Simulation summary

amorphous indium-gallium oxide (2:1 In:Ga), O atom (bonded to 2 In and 2 Ga; to 3 In and 1 Ga without the defect; 2.03 Å from the defect) at an O vacancy (charge +2; the missing O was bonded to 2 In and 1 Ga; nearest metals Ga at 2.0 Å, In at 2.2 Å, In at 2.6 Å, In at 3.0 Å and Ga at 3.4 Å) / LAK on r2SCAN geometries (remark: such values missed their lab check; a learned potential made the glass) / nuclear quadrupole coupling constant C_Q of ¹⁷O 2.60 MHz
the N-terminated rock-salt TaN(111) / fcc Ir(111) junction, listed from the bottom up, matched at 3:4 surface cells, strained by up to 0.5%, each crystal's close-packed rows turned from the last one's by 30° / r2SCAN + Landauer transport (remark: this method missed its lab check on sharp joins of pure metals; an idealized interface; a layer is distorted or partly rebuilt) / areal resistance 8.48 fΩ m² / average reflection probability for electrons incident from the lower TaN 93.4 % / average reflection probability R for electrons incident from the upper Ir side 94.1 % / conductance per area from the Landauer formula 0.1106 ×10¹⁵ S/m²
(001) facet of monoclinic-phase HfO2, fluorinated to 7.6 bridging F per nm², surface Hf atom (bonded to 5 O and 2 F, and to F of the adsorbate; 1.3 Å below the adsorbate-free surface's top heavy atom) beside reacted NF3 (split into NO (with O from the slab, with no bond to the surface) and 3 × F (on Hf)), at a coverage of 0.95/nm² / r2SCAN+rVV10 (remark: one of several forms of this termination; the surface is metastable, as it has a lower form; other products may be lower) / shortest Hf–O bond length 2.03 Å / longest Hf–O bond length 2.34 Å / shortest Hf–F bond length 2.06 Å / longest Hf–F bond length 2.33 Å / surface–adsorbate Hf–F bond length 2.01 Å
an O vacancy holding one H in amorphous In-Sn oxide (In:Sn = 9:1), mean over sites / r2SCAN (remark: a learned potential made the glass; not checked against measurements; leaves out levels buried in the valence band, so may be too shallow; some of its traps are shallow in r2SCAN, and may ionise in a larger cell) / filled KS defect level vs. CBM, q = -1 0.06 eV
CH3N(CH3)CH2C(CH2)O(ads) → CH3N(CH3)CHC(CH2)O(ads) + H(ads) on NiSi(010) (Ni/Si termination, b < a < c) / RPBE//rev-vdW-DF2 / E_a from the adsorbed reactant 0.37 eV
amorphous phase of In-Ga-Zn-O with 2:1:3 cation stoichiometry, O atom (bonded to 1 In, 1 Ga and 2 Zn; 2.90 Å from the defect) at an O vacancy holding one H (charge -1; as H on metal; the missing O was bonded to 3 In and 1 Zn; nearest metals In at 2.0 Å, Zn at 2.4 Å, In at 2.4 Å, In at 2.5 Å and Zn at 2.9 Å) / r2SCAN (remark: not checked against measurements; a learned potential made the glass; metals trap two of the electrons, and in HSE06 such forms are almost never as stable as charge +1; includes a lasting rearrangement of the glass; without the cell's charged background, about 0.2 eV higher per unit of positive charge; with the core hole its sign may differ) / initial-state O 1s core-level shift (CLS) from the mean O binding energy in the defect-free film 0.54 eV / initial-state O 1s core-level shift (CLS) from the same atom's binding energy in the pristine structure -0.18 eV
Co(0001) with 10.7 F per nm² on its terrace, etch step *CoF + *F → CoF2(g) (the Co is an adatom, and takes F from the terrace), 0.84 nm² cell / r2SCAN+rVV10 (remark: the open-shell product is less sure) / ZPVE correction to the reaction energy to the isolated products -0.01 eV
amorphous SiO2 with 2.1 OSiMe3/nm² and 2.1 OH/nm², recoil ejection of OH from the surface, one run with OH recoiling as a unit at an initial 8.33 eV along the outward normal, bound to the surface by 1 O–Si bond, its O starting 4.09 Å below the uppermost atom, 1.45 nm² supercell at 0 K / r2SCAN molecular dynamics (remark: may be off, as the trajectory didn't conserve energy well; a learned potential made the glass) / net potential-energy increase ΔE_p after 200.13 fs 7.19 eV / net potential-energy increase ΔE_p after 288.63 fs 7.15 eV / net potential-energy increase ΔE_p after 366.63 fs 6.85 eV / net potential-energy increase ΔE_p after 428.13 fs 6.94 eV / net potential-energy increase ΔE_p after 486.63 fs 6.84 eV / net potential-energy increase ΔE_p after 557.13 fs 6.87 eV